We ran RPBE on the Zn5Pd4La2(102) surface [Fmmm] and found that its surface energy σ is 0.9 J m⁻².
When Sn2Li2Se3 [P-1] is calculated with r2SCAN, the formation energy is -0.8 eV per atom.
When the Be2PN3(010) surface [Cmc21] is calculated with r2SCAN, the surface energy σ is 1.9 J m⁻².
We ran HSE06 on SnMg2GeN4 [Pc] and found that its calculated band gap Eg is 3.0 eV.
When Ag2CuFeO4 [P2/m] is calculated with r2SCAN+U, the mean atomic volume is 12 Å³ per atom.
When the wolframite-type MoMgO4(111) surface is calculated with r2SCAN+U, the surface energy σ is 0.8 J m⁻².
We ran r2SCAN+rVV10 on the InBiTe(01-13) surface [P-3m1] and found that its surface energy σ is 0.5 J m⁻².
We ran band alignment in G0W0 (on r2SCAN's bands) on the (100) surface of CaSiO3 [P21/c] and found that its G0W0 ionization potential of the most stable surface is 8.70 eV and its one-shot GW electron affinity at the most stable facet is 0.55 eV.
When the Nb4Ba3O12(100) surface [Im-3m] is calculated with PET-MAD, on structures that it relaxed and DFT didn't (remark: on the Ba3O4 side of (100), with the saddle 0.83 eV below the gas), the Ea(H2O(g) dissociative adsorption, MLIP//MLIP) is 0.00 eV.
When NbBr2 [C2/m] is calculated with r2SCAN+rVV10, the mean atomic volume is 29 Å³ per atom.
We ran r2SCAN on the CdPdPr(10-10) surface [P-62m] and found that its surface energy σ is 1.1 J m⁻².
When He in an interstitial position (He_i) in Pd6GdNaO8 [Pm-3] is calculated with r2SCAN, the M_tot(host cell + one He atom) − M_tot(host cell) is 0.01 Bohr magnetons.
We ran HSEsol on ZnCa15Sr8Sb16 [Cm] (nonmagnetic calculation) and found that its ρ is 3.92 g/cc.
When CuZr2Ge4 [Cmcm] is calculated with r2SCAN+rVV10, the magnetic moment per atom is 0.0 Bohr magnetons per atom.
When wurtzite-derived MoZn3N4 is calculated with G0W0@r2SCAN (with r2SCAN's spin-orbit coupling added), the calculated direct bandgap Eg,dir (G0W0 with SOC) is 3.57 eV and the calculated ΔEg (direct minus fundamental, SOC-corrected G0W0) is 0.24 eV.
We ran r2SCAN+U on Mn2Na4Si3O10 [C2/c] and found that its formation energy is -2.6 eV per atom.
When Zn in an interstitial position (Zn_i) in Al10Pd2La [Fmmm] is calculated with r2SCAN (remark: with one Pd atom pushed out of its site), the single-Zn insertion potential is -0.64 V and the excess volume of the cell with one added Zn atom over the pristine cell is 19.5 Å^3.
We ran r2SCAN+D4 on the Sb3AsTe6(40-1) surface [Cm] and found that its surface energy σ is 0.3 J m⁻².
In experiments on HgS (F-43m), the density is 7.73 g/cm³ (cubic, black, 293 K) and the cohesive energy is 95 kcal/mol (four-coordinate structure). We ran r2SCAN+rVV10 on zinc-blende HgS and found that its ρ is 7.54 g/cc, its cohesive energy is 2.11 eV per atom and its Fermi-level density of states is 0.004 per eV per atom.
We ran r2SCAN+rVV10 on Sn5Rh4 [P-4c2] and found that its calculated band gap Eg is 0.0 eV.
When Mg3Si4O12 [Cc] is calculated with r2SCAN+rVV10, the formation energy is -2.8 eV per atom.
When Cu3Pt9B5 [P-62m] is calculated with r2SCAN, the K0 is 248 GPa.
We ran r2SCAN on InCu2La2 [P4/mbm] and found that its average energy of a set of vacancies is 1.38 eV.
When Cl in an interstitial position (Cl_i) in ZnCd2Te2Se [Cmc21] is calculated with r2SCAN+rVV10 (remark: with the framework broken), the binding energy of a single interstitial Cl atom is -0.42 eV.